Q: What does revTPSS give for Bi4Se2S3Te (Cm) (remark: doubtful: it includes the strain energy of another functional's geometry)?
A: The Bi4Se5Te–Bi4S5Te mixing energy (C2/m endmembers as reference) is 0.287 meV/atom.

Q: What does revTPSS give for monoclinic Bi4SeS4Te (Cm) (remark: doubtful: it includes the strain energy of another functional's geometry)?
A: The Bi4Se5Te–Bi4S5Te mixing energy (C2/m endmembers as reference) is 2.166 meV/atom.